1. zinc-blende gallium(III) arsenide, vanadium on the gallium site, charge -1, spin 3/2, about C3v symmetry, nucleus: As with 3 Ga at 2.42 Å and 1 V at 2.50 Å, 2.5 Å from the atom with the most spin: DD-PBE0 on HSE06 geometries CQ(⁷⁵As) -112 MHz, net spin within the atom's Voronoi cell -0.005 electrons